r²SCAN predicts that HoCd2 [P6/mmm] has an elastic modulus c11 of 135 GPa, an elastic modulus c12 of 42.7 GPa, an elastic modulus c13 of 41.1 GPa, an elastic modulus c33 of 75.1 GPa and an elastic modulus c44 of 32.0 GPa. r2SCAN+rVV10 predicts that Sr2La4Bi3O2 [I4/mmm] has an elastic modulus c11 of 102 GPa, an elastic modulus c12 of 46.5 GPa, an elastic modulus c13 of 30.8 GPa, an elastic modulus c33 of 97.6 GPa, an elastic modulus c44 of 28.7 GPa and an elastic modulus c66 of 34.3 GPa. r²SCAN gives orthorhombic intermetallic Hf4TiRh3 [#47] an elastic modulus c44 of 75.9 GPa, an elastic modulus c55 of 56.1 GPa and an elastic modulus c66 of 54.2 GPa. r2SCAN+rVV10 gives monoclinic C11H14BrKN4O2Pt [#12] (remark: elastically unstable) an elastic modulus c11 of 37.1 GPa, an elastic modulus c12 of 7.2 GPa, an elastic modulus c13 of 12.9 GPa, an elastic modulus c22 of 31.8 GPa, an elastic modulus c23 of 10.3 GPa and an elastic modulus c33 of 15.6 GPa. r2SCAN+rVV10 gives BiSbF8 [P21/m] an elastic modulus c44 of 16.0 GPa, an elastic modulus c55 of 22.3 GPa, an elastic modulus c66 of 12.7 GPa, an elastic modulus c15 of 3.4 GPa, an elastic modulus c25 of -4.9 GPa and an elastic modulus c35 of 2.2 GPa. r2SCAN+rVV10 predicts that orthorhombic barium strontium arsenide (Ba2SrAs4) [#43] has an elastic modulus c44 of 21.0 GPa, an elastic modulus c55 of 16.8 GPa and an elastic modulus c66 of 24.1 GPa. r2SCAN+rVV10 gives tetragonal niobium sulfide (Nb2S) [#129] an elastic modulus c11 of 286 GPa, an elastic modulus c12 of 124 GPa, an elastic modulus c13 of 42.5 GPa, an elastic modulus c33 of 92.9 GPa, an elastic modulus c44 of 37.7 GPa and an elastic modulus c66 of 115 GPa. r²SCAN gives orthorhombic intermetallic Co3Al [#63] an elastic modulus c44 of 62.2 GPa, an elastic modulus c55 of 148 GPa and an elastic modulus c66 of 152 GPa.